Crystal; Space group; Theory; Result
NiPt6Zn5; Immm; r2SCAN; "electrons per atom (filled shells, Ni 3d) 8.8; band centre from the Fermi level (filled shells, Ni 3d) -1.82 eV; electrons per atom (filled shells, Pt 5d) 9.3; band centre from the Fermi level (filled shells, Pt 5d) -3.32 eV; electrons per atom (filled shells, Zn 3d) 10; band centre from the Fermi level (filled shells, Zn 3d) -7.30 eV"
C10H12N6O2; P21/c; r²SCAN+rVV10; "electrons per atom (filled shells, N 2p) 3.4; band centre from the valence band top (filled shells, N 2p) -4.62 eV"
C₈H₁₃I₂NO; P2₁; r²SCAN+rVV10; "electrons per atom (filled shells, C 2p) 2.8; band centre from the valence band top (filled shells, C 2p) -5.10 eV; electrons per atom (filled shells, H 1s) 0.7; band centre from the valence band top (filled shells, H 1s) -5.69 eV; electrons per atom (filled shells, O 2p) 4.6; band centre from the valence band top (filled shells, O 2p) -3.42 eV"
K₃PrTm₂Te₆; C2/m; r²SCAN+rVV10; "electrons per atom (filled shells, K 3p) 6.0; band centre from the valence band top (filled shells, K 3p) -13.80 eV; electrons per atom (filled shells, Pr 5d) 1.9; electrons per atom (filled shells, Tm 5d) 1.8; electrons per atom (filled shells, Te 5s) 1.7; band centre from the valence band top (filled shells, Te 5s) -10.14 eV"
Sr₂Cu₄Ga₃Sn; P4̄m2; r2SCAN; "electrons per atom (filled shells, Cu 3d) 9.7; band centre from the Fermi level (filled shells, Cu 3d) -3.23 eV; electrons per atom (filled shells, Ga 4s) 1.5; band centre from the Fermi level (filled shells, Ga 4s) -6.22 eV; electrons per atom (filled shells, Ga 4p) 2.7; band centre from the Fermi level (filled shells, Ga 4p) -2.40 eV"
Na2CaNpF8; I-4m2; r²SCAN+U; "electrons per atom (filled shells, Np 6d) 1.1; band centre from the valence band top (filled shells, Np 6d) -4.38 eV; electrons per atom (filled shells, Np 5f) 3.6; band centre from the valence band top (filled shells, Np 5f) -0.64 eV; electrons per atom (filled shells, F 2p) 5.6; band centre from the valence band top (filled shells, F 2p) -3.29 eV"
Cs₃LaI₆; P4₂/m; r²SCAN+rVV10; "electrons per atom (filled shells, Cs 5p) 6.0; band centre from the valence band top (filled shells, Cs 5p) -7.18 eV; electrons per atom (filled shells, La 5d) 1.8; electrons per atom (filled shells, La 4f) 0.2; band centre from the valence band top (filled shells, La 4f) -0.51 eV; electrons per atom (filled shells, I 5p) 5.5"
C12H12Cl2N4O4Pd; Cc; r²SCAN+rVV10; "electrons per atom (filled shells, Pd 4d) 8.8; band centre from the valence band top (filled shells, Pd 4d) -1.34 eV; electrons per atom (filled shells, C 2p) 2.7; band centre from the valence band top (filled shells, C 2p) -4.69 eV; electrons per atom (filled shells, O 2p) 4.4; band centre from the valence band top (filled shells, O 2p) -3.44 eV"
Ca₃Ni₂Rh₂As₄; P3̄m1; r2SCAN; "electrons per atom (filled shells, As 4p) 4.1; band centre from the Fermi level (filled shells, As 4p) -3.58 eV"
K₂MnHf₃S₈; R3m; r²SCAN+rVV10; "electrons per atom (filled shells, K 3p) 6.0; band centre from the valence band top (filled shells, K 3p) -14.08 eV; electrons per atom (filled shells, Mn 3d) 5.3; band centre from the valence band top (filled shells, Mn 3d) -2.64 eV; electrons per atom (filled shells, Hf 5d) 2.6; electrons per atom (filled shells, S 3p) 4.8"
Ni2ZnGe2; P-3m1; r2SCAN; "electrons per atom (filled shells, Ni 3d) 9.0; band centre from the Fermi level (filled shells, Ni 3d) -2.61 eV; electrons per atom (filled shells, Zn 3d) 10; band centre from the Fermi level (filled shells, Zn 3d) -7.96 eV; electrons per atom (filled shells, Ge 4s) 1.5; band centre from the Fermi level (filled shells, Ge 4s) -9.70 eV"
LaIr2Si; Cmcm; r2SCAN; "electrons per atom (filled shells, Si 3p) 2.7; band centre from the Fermi level (filled shells, Si 3p) -4.18 eV"
Ni2HfGe; Cmcm; r2SCAN; "electrons per atom (filled shells, Ge 4p) 3.2; band centre from the Fermi level (filled shells, Ge 4p) -4.09 eV"
C₈H₁₆N₂NiS₂; C2/c; r²SCAN+rVV10; "electrons per atom (filled shells, C 2p) 2.8; band centre from the valence band top (filled shells, C 2p) -6.56 eV; electrons per atom (filled shells, S 3p) 4.5; band centre from the valence band top (filled shells, S 3p) -2.52 eV"
FeCo₄Ge; C2/m; r2SCAN; "electrons per atom (filled shells, Fe 3d) 6.7; band centre from the Fermi level (filled shells, Fe 3d) -3.39 eV; electrons per atom (filled shells, Co 3d) 7.8; band centre from the Fermi level (filled shells, Co 3d) -2.86 eV; electrons per atom (filled shells, Ge 4s) 1.5; band centre from the Fermi level (filled shells, Ge 4s) -10.04 eV"
NaInGeS₄; Cmcm; r²SCAN+rVV10; "electrons per atom (filled shells, S 3p) 4.7; band centre from the valence band top (filled shells, S 3p) -2.21 eV"
Rb₃PaO₄; Cmmm; r2SCAN; "electrons per atom (filled shells, O 2p) 4.9; band centre from the valence band top (filled shells, O 2p) -1.65 eV"
Rh₃Ir; Cmmm; r2SCAN; "electrons per atom (filled shells, Rh 4d) 8.1; band centre from the Fermi level (filled shells, Rh 4d) -3.24 eV; electrons per atom (filled shells, Ir 5d) 7.8; band centre from the Fermi level (filled shells, Ir 5d) -3.65 eV"
Sc₆Ni₂As; Immm; r2SCAN; "electrons per atom (filled shells, Sc 3d) 1.9; band centre from the Fermi level (filled shells, Sc 3d) -1.63 eV; electrons per atom (filled shells, Ni 3d) 8.8; band centre from the Fermi level (filled shells, Ni 3d) -2.44 eV; electrons per atom (filled shells, As 4s) 1.6; band centre from the Fermi level (filled shells, As 4s) -11.70 eV"
SrPtGeO₆; P3̄1c; r2SCAN; "electrons per atom (filled shells, O 2p) 4.9; band centre from the valence band top (filled shells, O 2p) -2.95 eV"
Gd₂CoSi₂; C2/m; r2SCAN; "electrons per atom (filled shells, Gd 5d) 2.3; band centre from the Fermi level (filled shells, Gd 5d) -2.21 eV; electrons per atom (filled shells, Gd 4f) 7.0; band centre from the Fermi level (filled shells, Gd 4f) -4.84 eV; electrons per atom (filled shells, Co 3d) 7.9; band centre from the Fermi level (filled shells, Co 3d) -1.93 eV"
Ti₁₃Rh₈Al₉; R3m; r2SCAN; "electrons per atom (filled shells, Ti 3d) 2.9; band centre from the Fermi level (filled shells, Ti 3d) -1.94 eV; electrons per atom (filled shells, Rh 4d) 8.3; band centre from the Fermi level (filled shells, Rh 4d) -3.57 eV; electrons per atom (filled shells, Al 3p) 2.4; band centre from the Fermi level (filled shells, Al 3p) -3.14 eV"
KTlCd₂Cl₆; C2/c; r²SCAN+rVV10; "electrons per atom (filled shells, K 3p) 6.0; band centre from the valence band top (filled shells, K 3p) -11.83 eV; electrons per atom (filled shells, Tl 6s) 1.9; band centre from the valence band top (filled shells, Tl 6s) -2.99 eV; electrons per atom (filled shells, Tl 6p) 0.9; electrons per atom (filled shells, Cd 4d) 10"
EuSc2O4; Fd-3m; r2SCAN; "electrons per atom (filled shells, O 2p) 4.9; band centre from the valence band top (filled shells, O 2p) -5.49 eV"
Sc3RhSi3; Pnma; r2SCAN; "electrons per atom (filled shells, Sc 3d) 1.9; band centre from the Fermi level (filled shells, Sc 3d) -2.00 eV; electrons per atom (filled shells, Rh 4d) 8.4; band centre from the Fermi level (filled shells, Rh 4d) -3.11 eV; electrons per atom (filled shells, Si 3p) 3.1; band centre from the Fermi level (filled shells, Si 3p) -3.28 eV"
TiTa; P4/mmm; r2SCAN; "electrons per atom (filled shells, Ti 3d) 2.9; band centre from the Fermi level (filled shells, Ti 3d) -1.13 eV; electrons per atom (filled shells, Ta 5d) 4.2; band centre from the Fermi level (filled shells, Ta 5d) -1.63 eV"
V4O7F5; P1; r²SCAN+U; "electrons per atom (filled shells, V 3d) 2.8; band centre from the valence band top (filled shells, V 3d) -4.38 eV; electrons per atom (filled shells, O 2p) 4.6; band centre from the valence band top (filled shells, O 2p) -3.45 eV; electrons per atom (filled shells, F 2p) 5.6; band centre from the valence band top (filled shells, F 2p) -4.76 eV"
Rh₂TaGe; I4/mmm; r2SCAN; "electrons per atom (filled shells, Ge 4p) 2.9; band centre from the Fermi level (filled shells, Ge 4p) -4.62 eV"
La6Se5S; C2/m; r²SCAN+rVV10; "electrons per atom (filled shells, La 5d) 2.1; electrons per atom (filled shells, La 4f) 0.2; band centre from the Fermi level (filled shells, La 4f) -2.30 eV; electrons per atom (filled shells, Se 4p) 4.4; band centre from the Fermi level (filled shells, Se 4p) -4.43 eV; electrons per atom (filled shells, S 3p) 4.4"
Au2AgSn; Pmmn; r2SCAN; "electrons per atom (filled shells, Au 5d) 9.7; band centre from the Fermi level (filled shells, Au 5d) -4.65 eV; electrons per atom (filled shells, Ag 4d) 9.8; band centre from the Fermi level (filled shells, Ag 4d) -4.86 eV; electrons per atom (filled shells, Sn 5s) 1.7; band centre from the Fermi level (filled shells, Sn 5s) -7.20 eV"
GdAg2FeO4; P-3m1; r²SCAN+U; "electrons per atom (filled shells, Fe 3d) 5.6; band centre from the valence band top (filled shells, Fe 3d) -6.52 eV; electrons per atom (filled shells, O 2p) 5.0; band centre from the valence band top (filled shells, O 2p) -2.99 eV"
Co₄TeO₈; P1̄; r²SCAN+U; "electrons per atom (filled shells, O 2p) 5.0; band centre from the valence band top (filled shells, O 2p) -3.65 eV"